{"compound": "AgGa₂S₃I", "space_group": "Cm, no. 8", "method": "the RPA on the volume (on PBEsol's orbitals)", "V_0 (RPA) [Å³ per atom]": 24.23}
{"compound": "CuZn₂AlSe₄ (copper zinc aluminum selenide)", "space_group": "I4̄2m, no. 121", "method": "r²SCAN", "magnetic moment [Bohr magnetons per atom]": 0.00}